monoclinic PtPdNi2Si4 (Pm), -2% (010) biaxial strain by LAK => density of states within about 0.2 eV of the Fermi level 0.278 states/eV per atom